According to B2GP-PLYP-D3(BJ)//ωB97X-D3(BJ), the gas-phase DEA pathway of Ga(NCO)₂ with Ga(NCO)⁻ as the ionic fragment and NCO as the neutral fragment (remark: not checked against measurements) has a 0 K thermochemical limit for the reaction of 1.87 eV.